Computed values

Formula & Symmetry & Theory & Remark & Second-order elastic constant C11 [GPa] & Second-order elastic constant C12 [GPa] & Second-order elastic constant C13 [GPa] & Second-order elastic constant C33 [GPa] & Second-order elastic constant C44 [GPa] \\
\hline
OsN3O3Br & P63mc & PET-MAD-S 1.6+D3(BJ) (machine-learned potential) & - & 22.54 & 6.26 & 2.58 & 28.82 & -13.22 \\
S2V & P4_2/mnm, #136 & PBEsol & doubtful: the cell is unstable against strain in DFT & 84.28 & 197.2 & 65.04 & 187.1 & 73.93 \\